Computed values

formula & system & theory & remark & result \\
\hline
clean MgO(100) surface & one impact of a neutral 25 eV Ar atom, incident along the normal, on a line that passes 0.62 Å from O at the top and 1.48 Å from Mg at the top, slab at 0 K & r2SCAN molecular dynamics & the total energy wasn't well conserved; one trajectory, not a mean & final KE of the retained atoms (t = 233 fs) 6.41 eV; ΔE$_{pot}$ at end of run (233 fs) 7.90 eV; energy lost to the surrounding solid (modeled as damping) by the end of the simulation at 233 fs 5.11 eV \\
amorphous SiO2 with 1.4 free OH per nm² & one impact of a neutral 25 eV Ar atom, incident along the normal, aimed at a point 0.1 Å from the highest Si atom, on a line that passes 1.28 Å from O at the top and 1.96 Å from H 0.1 Å above the top, slab at 0 K & r2SCAN molecular dynamics & the total energy wasn't well conserved; one trajectory, not a mean; a learned potential made the glass & final KE of the retained atoms (t = 513 fs) 5.12 eV; ΔE$_{pot}$ at end of run (513 fs) 4.37 eV; energy lost to the surrounding solid (modeled as damping) by the end of the simulation at 513 fs 13.50 eV \\